First-principles data

When In4GaP5 (space group I-4) is calculated with MACE-MPA-0 (machine-learned potential), the elastic constant C44 is 41.91 GPa, the Poisson's ratio (Hill average) is 0.309, the Vickers hardness (empirical estimate) is 4.668 GPa, the longitudinal speed of sound in a polycrystal is 5.009 km/s, the transverse speed of sound in a polycrystal is 2.634 km/s and the elastic Debye temperature is 298.0 K.